Calculated properties

With r2SCAN-D4/SMD//B3LYP-D4, we obtain for the Si(OH)3-NH2 + HF reaction in water (Si–N bond breaking, silicon nitride cluster model) (3 added explicit waters, c(etchant) = 1 mol/L, along the associative path) (remark: this method missed its lab check; ωB97M-V's Si-N barriers are far below those from measured etch rates) a ΔG‡ at 25 °C (maximum rise in G from the reactants or any prior minimum) of 17.7 kJ/mol and a log10(k_Eyring/s⁻¹) per bond at 25 °C with 1 mol/L etchant of 9.7. Calculations on the H3PO4-assisted hydrolysis of the Si–N bond of Si(NH2)2-NH in the Si(NH2)2NH(SiH2NH)2 ring (a silicon nitride cluster model) in aqueous solution (3 added explicit waters, c(etchant) = 1 mol/L, along the associative path) with LC-ωPBE-D3(BJ)/SMD//B3LYP-D4 (remark: this method missed its lab check; another path, with a much lower barrier, may be taken instead; ωB97M-V's Si-N barriers are far below those from measured etch rates) yield a ΔG‡ at 25 °C (maximum rise in G from the reactants or any prior minimum) of 41.1 kJ/mol and a log10(k_Eyring/s⁻¹) per bond at 25 °C with 1 mol/L etchant of 5.6. Calculations on the aqueous cleavage of the Si-Si bond of SiH2(OH)-SiH2PH2 (a cluster model of phosphorus-doped silicon) by HF2⁻ (3 added explicit waters, c(etchant) = 1 mol/L, along the associative path) with r2SCAN-D4/SMD//B3LYP-D4 (remark: this method missed its lab check) yield a ΔG‡ at 25 °C (maximum rise in G from the reactants or any prior minimum) of 65.4 kJ/mol and a log10(k_Eyring/s⁻¹) per bond at 25 °C with 1 mol/L etchant of 1.3. With ωB97M-V/C-PCM//B3LYP-D4, we obtain for the aqueous cleavage of the Si-Si bond of Si(OH)3-SiH3 (a cluster model of silicon) by HF2⁻ (4 further explicit waters, etchant at 1 mol/L, an alternative to the lowest path found, associative path) (remark: this method missed its lab check) a ΔG‡ at 25 °C (maximum rise in G from the reactants or any prior minimum) of 47.6 kJ/mol. With PBE0-D3(BJ)/SMD//B3LYP-D4, we obtain for aqueous-phase Si–O hydrolysis of SiF3-OGe(OH)3, a cluster mimicking the oxide on SiGe, with H3O⁺ as the acid (3 added explicit waters, c(etchant) = 1 mol/L, along the associative path) (remark: this method missed its lab check; probably too high, as the hydronium must stay beside the bond) a ΔG‡ at 25 °C (maximum rise in G from the reactants or any prior minimum) of 60.6 kJ/mol and a log10(k_Eyring/s⁻¹) per bond at 25 °C with 1 mol/L etchant of 2.2. With r2SCAN-D4/SMD//B3LYP-D4, we obtain for neutral Ge–Si bond hydrolysis in Ge(SiH3)3–SiH3 (SiGe cluster model) in water (3 additional explicit water molecules, pure water, direct pathway without an adduct, not the lowest path found) (remark: this method missed its lab check; ωB97M-V's barriers for Ge and SiGe are far above those from measured etch rates) a ΔG‡ at 25 °C (maximum rise in G from the reactants or any prior minimum) of 223.9 kJ/mol. Calculations on the aqueous reaction Si(NH2)2F-NHSiH3 + OH⁻ (Si–N scission, SiN_x cluster model) (no further explicit waters, etchant at 1 mol/L, associative path) with PBE0-D3(BJ)/SMD//B3LYP-D4 (remark: this method missed its lab check; with so few waters the separated reactants lie too high, so the etchant seems too reactive; ωB97M-V's Si-N barriers are far below those from measured etch rates) yield a ΔG‡ at 25 °C (maximum rise in G from the reactants or any prior minimum) of 65.5 kJ/mol and a log10(k_Eyring/s⁻¹) per bond at 25 °C with 1 mol/L etchant of 1.3. Calculations on the aqueous oxidation of the Si-Si bond of Si(OH)3-SiH3 (a cluster model of silicon) by H2O2 with F⁻ (3 extra explicit H2O, preassociated etchant at 1 mol/L, multistep oxidation) with PBE0-D3(BJ)/SMD//B3LYP-D4 (remark: this method missed its lab check) yield a ΔG‡ at 25 °C (maximum rise in G from the reactants or any prior minimum) of 69.9 kJ/mol and a log₁₀(k_TST/s⁻¹) per bond (25 °C, [preassociated etchant] = 1 M) of 0.5. With ωB97M-V/C-PCM//B3LYP-D4, we obtain for the reaction of the OH⁻ ion with Ge(SiH3)F2-H (a cluster model of SiGe) in water that breaks the Ge-H bond (3 additional explicit waters, etchant concentration 1 mol/L, associative mechanism, alternative to the lowest-energy path located) (remark: this method missed its lab check; rough, as a constrained structure stands in for a saddle; ωB97M-V's barriers for Ge and SiGe are far above those from measured etch rates) a ΔG‡ at 25 °C (maximum rise in G from the reactants or any prior minimum) of 125.8 kJ/mol. Calculations on F⁻-promoted Si–Ge bond hydrolysis of the SiGe cluster model Si(GeH3)(OH)2-GeH3 in water (3 more waters included explicitly, 1 mol dm⁻³ etchant, proceeds directly with no adduct) with PBE0-D3(BJ)/SMD//B3LYP-D4 (remark: this method missed its lab check; ωB97M-V's barriers for Ge and SiGe are far above those from measured etch rates) yield a ΔG‡ at 25 °C (maximum rise in G from the reactants or any prior minimum) of 62.4 kJ/mol and a log10(k_Eyring/s⁻¹) per bond at 25 °C with 1 mol/L etchant of 1.9. Calculations on the aqueous-phase oxidation of Si(SiH3)2(OH)-GeH3 (a model cluster for SiGe) with H2O2 at the Si-Ge bond (3 additional explicit water molecules, 1 M etchant, stepwise oxidation) with ωB97M-V/SMD//B3LYP-D4 (remark: this method missed its lab check; ωB97M-V's barriers for Ge and SiGe are far above those from measured etch rates) yield a ΔG‡ at 25 °C (maximum rise in G from the reactants or any prior minimum) of 92.1 kJ/mol, a log10(k_Eyring/s⁻¹) per bond at 25 °C with 1 mol/L etchant of -3.3 and a log k2 (Eyring, per bond, k2 in M⁻¹ s⁻¹, 25 °C, infinite dilution) of -3.3. With PBE0-D3(BJ)/SMD//B3LYP-D4, we obtain for the aqueous cleavage of the B-N bond of B(OH)2-NHSiH3 (a cluster model of SiBN) by F⁻ (3 further explicit waters, etchant at 1 mol/L, associative path) (remark: this method missed its lab check) a ΔG‡ at 25 °C (maximum rise in G from the reactants or any prior minimum) of 69.1 kJ/mol and a log10(k_Eyring/s⁻¹) per bond at 25 °C with 1 mol/L etchant of 0.7. With r2SCAN-D4/SMD//B3LYP-D4, we obtain for the Si–H oxidation reaction of SiHF2-H with the HO2⁻ ion in aqueous solution (3 additional explicit water molecules, 1 M etchant, stepwise oxidation) (remark: this method missed its lab check) a ΔG‡ at 25 °C (maximum rise in G from the reactants or any prior minimum) of 78.0 kJ/mol and a log10(k_Eyring/s⁻¹) per bond at 25 °C with 1 mol/L etchant of -0.9. Calculations on the Ge–H bond-breaking reaction between the OH⁻ anion and the Ge model cluster Ge(GeH3)3-H with water as solvent (1 M etchant, 3 more waters treated explicitly, direct channel with no intermediate adduct, distinct from the lowest-lying path found) with ωB97M-V/C-PCM//B3LYP-D4 (remark: this method missed its lab check; ωB97M-V's barriers for Ge and SiGe are far above those from measured etch rates) yield a ΔG‡ at 25 °C (maximum rise in G from the reactants or any prior minimum) of 135.2 kJ/mol. With r2SCAN-D4/SMD//B3LYP-D4, we obtain for the Si–Si bond-breaking reaction of F⁻ with Si(SiH3)(SnH3)(OH)-SiH3, a cluster model for SiGeSn, in water (3 additional explicit waters, etchant concentration 1 mol/L, associative mechanism, alternative to the lowest-energy path located) (remark: this method missed its lab check) a ΔG‡ at 25 °C (maximum rise in G from the reactants or any prior minimum) of 75.3 kJ/mol. Calculations on aqueous-phase Si–F hydrolysis of Si(OH)2F-F by H2O (associative mechanism in pure water, 3 extra explicit H2O, alternative to the lowest-energy path found) with DLPNO-CCSD(T)/CBS//B3LYP-D4 plus ωB97M-V/SMD solvation (remark: this method missed its lab check) yield a ΔG‡ at 25 °C (maximum rise in G from the reactants or any prior minimum) of 64.0 kJ/mol. With LC-ωPBE-D3(BJ)/SMD//B3LYP-D4, we obtain for the aqueous-phase water attack that breaks the Si-N bond of the Si oxynitride model cluster Si(OSiH3)2(OH)-NHSiH3 (+3 explicit H2O, pure H2O, associative) (remark: this method missed its lab check; ωB97M-V's Si-N barriers are far below those from measured etch rates) a ΔG‡ at 25 °C (maximum rise in G from the reactants or any prior minimum) of 81.2 kJ/mol and a log10 of the reaction rate per bond in 1/s from the Eyring equation for pure water at 25 °C of -1.4. With LC-ωPBE-D3(BJ)/SMD//B3LYP-D4, we obtain for the aqueous cleavage of the Ge-Te bond of GeH2(OH)-TeGeH3 (a cluster model of GeTe) by acid hydrolysis with H3O⁺ (3 further explicit waters, etchant at 1 mol/L, a second alternative to the lowest path found, direct path with no adduct) (remark: this method missed its lab check; the vibrations don't confirm a saddle; probably too high, as the hydronium must stay beside the bond) a ΔG‡ at 25 °C (maximum rise in G from the reactants or any prior minimum) of 108.9 kJ/mol. Calculations on the aqueous cleavage of the B-O bond of B(OH)2-OSi(OH)3 (a cluster model of borosilicate glass) by HF with H3PO4 (with 3 extra waters treated explicitly, 1 mol L⁻¹ preassembled etchant, via an associative path other than the lowest path identified) with r2SCAN-D4/SMD//B3LYP-D4 (remark: this method missed its lab check) yield a ΔG‡ at 25 °C (maximum rise in G from the reactants or any prior minimum) of 57.2 kJ/mol. With ωB97M-V/SMD//B3LYP-D4, we obtain for Si–Si bond breaking by HF attack on Si(SiH3)(OH)2-SiH3 in water (cluster model for Si) (3 added explicit waters, c(etchant) = 1 mol/L, along the associative path) (remark: this method missed its lab check) a ΔG‡ at 25 °C (maximum rise in G from the reactants or any prior minimum) of 70.8 kJ/mol, a log10(k_Eyring/s⁻¹) per bond at 25 °C with 1 mol/L etchant of 0.4 and a log k2 (Eyring, per bond, k2 in M⁻¹ s⁻¹, 25 °C, infinite dilution) of 0.4. Calculations on the reaction of Si(OH)3-NHSiH3 (SiN cluster model) with liquid water to break the Si-N bond (associative mechanism in pure water, 3 extra explicit H2O, alternative to the lowest-energy path found) with ωB97M-V/C-PCM//B3LYP-D4 (remark: this method missed its lab check; ωB97M-V's Si-N barriers are far below those from measured etch rates) yield a ΔG‡ at 25 °C (maximum rise in G from the reactants or any prior minimum) of 95.7 kJ/mol. With LC-ωPBE-D3(BJ)/SMD//B3LYP-D4, we obtain for the aqueous oxidation of the Si-Si bond of SiH(OSiH3)2-SiH3 (a cluster model of silicon's native oxide) by H2O2 (3 additional explicit water molecules, 1 M etchant, stepwise oxidation) (remark: this method missed its lab check) a ΔG‡ at 25 °C (maximum rise in G from the reactants or any prior minimum) of 128.2 kJ/mol and a log10(k_Eyring/s⁻¹) per bond at 25 °C with 1 mol/L etchant of -9.7. Calculations on the aqueous cleavage of the B-O bond of B(OH)2-OSi(OH)3 (a cluster model of borosilicate glass) by F⁻ (3 further explicit waters, etchant at 1 mol/L, an alternative to the lowest path found, associative path) with LC-ωPBE-D3(BJ)/SMD//B3LYP-D4 (remark: this method missed its lab check) yield a ΔG‡ at 25 °C (maximum rise in G from the reactants or any prior minimum) of 85.2 kJ/mol. Calculations on Si–Si bond breaking by NH3 attack on SiH(SiH3)2-SiH3 in water (cluster model for Si) (1 M etchant, 3 more waters treated explicitly, direct channel with no intermediate adduct, distinct from the lowest-lying path found) with ωB97M-V/C-PCM//B3LYP-D4 (remark: this method missed its lab check; rough, as a constrained structure stands in for a saddle) yield a ΔG‡ at 25 °C (maximum rise in G from the reactants or any prior minimum) of 160.7 kJ/mol. With ωB97M-V/SMD//B3LYP-D4, we obtain for the aqueous cleavage of the Zn-O bond of Zn(OH)(H2O)2-OIn(OH)2(H2O) (a cluster model of an oxide of In, Ga, Zn or Sn, such as IGZO or ITO) by HF2⁻ (3 further explicit waters, etchant at 1 mol/L, an alternative to the lowest path found, a path on which the metal first binds the new group) (remark: this method missed its lab check; the metal has fewer neighbors than in many solids, so may react far more easily than its film; the metal may hold too few waters; ωB97M-V's barriers on metals are below measured ones; forms with a further bridge, which can be much lower, were left out) a ΔG‡ at 25 °C (maximum rise in G from the reactants or any prior minimum) of 43.3 kJ/mol. With LC-ωPBE-D3(BJ)/SMD//B3LYP-D4, we obtain for HF2⁻-mediated Ge–O bond scission in the SiGe model cluster GeH2(SiH3)-OH in water (3 additional explicit waters, etchant concentration 1 mol/L, associative mechanism, alternative to the lowest-energy path located) (remark: this method missed its lab check; rough, as a constrained structure stands in for a saddle) a ΔG‡ at 25 °C (maximum rise in G from the reactants or any prior minimum) of 56.5 kJ/mol. With DLPNO-CCSD(T)/CBS//B3LYP-D4 plus ωB97M-V/SMD solvation, we obtain for the breaking of the silicon–silicon bond in SiH(SiH3)2-SiH3 (a molecular model of silicon) by HF together with HCl in water (3 extra explicit H2O, [preassociated etchant] = 1 M, direct route, no adduct) (remark: this method missed its lab check) a ΔG‡ at 25 °C (maximum rise in G from the reactants or any prior minimum) of 138.3 kJ/mol and a log₁₀(k_TST/s⁻¹) per bond (25 °C, [preassociated etchant] = 1 M) of -11.4. Calculations on the aqueous oxidation of the Si-Si bond of Si(OH)-Si at a corner of a ten-atom cage cut from silicon and capped with H, as on a (111) face (a cluster model of silicon) by peracetic acid (3 further explicit waters, etchant at 1 mol/L, multistep oxidation) with PBE0-D3(BJ)/SMD//B3LYP-D4 (remark: this method missed its lab check) yield a ΔG‡ at 25 °C (maximum rise in G from the reactants or any prior minimum) of 81.4 kJ/mol and a log10(k_Eyring/s⁻¹) per bond at 25 °C with 1 mol/L etchant of -1.5. Calculations on the aqueous cleavage of the Ge-O bond of Ge(OH)3-OGeH3 (a cluster model of GeO2) by HF with H3O⁺ (3 further explicit waters, etchant at 1 mol/L, its parts already together, a second alternative to the lowest path found, associative path) with ωB97M-V/C-PCM//B3LYP-D4 (remark: this method missed its lab check) yield a ΔG‡ at 25 °C (maximum rise in G from the reactants or any prior minimum) of 46.9 kJ/mol. With LC-ωPBE-D3(BJ)/SMD//B3LYP-D4, we obtain for Si-O bond cleavage in Si(OH)3-OH by H3PO4 in aqueous solution (3 added explicit waters, c(etchant) = 1 mol/L, along the associative path) (remark: this method missed its lab check) a ΔG‡ at 25 °C (maximum rise in G from the reactants or any prior minimum) of 59.8 kJ/mol and a log10(k_Eyring/s⁻¹) per bond at 25 °C with 1 mol/L etchant of 2.3. Calculations on the aqueous cleavage of the Si-Si bond of SiH3-SiH3 (a cluster model of silicon) by OH⁻ (3 further explicit waters, etchant at 1 mol/L, associative path) with DLPNO-CCSD(T)/CBS//B3LYP-D4 plus ωB97M-V/SMD solvation (remark: this method missed its lab check) yield a ΔG‡ at 25 °C (maximum rise in G from the reactants or any prior minimum) of 56.0 kJ/mol and a log10(k_Eyring/s⁻¹) per bond at 25 °C with 1 mol/L etchant of 3.0. With ωB97M-V/SMD//B3LYP-D4, we obtain for OH⁻-mediated Ge–Si bond scission in the SiGe model cluster Ge(SiH3)2(OH)-SiH3 in water (3 additional explicit waters, etchant concentration 1 mol/L, associative mechanism, alternative to the lowest-energy path located) (remark: this method missed its lab check; rough, as a constrained structure stands in for a saddle; ωB97M-V's barriers for Ge and SiGe are far above those from measured etch rates) a ΔG‡ at 25 °C (maximum rise in G from the reactants or any prior minimum) of 87.4 kJ/mol.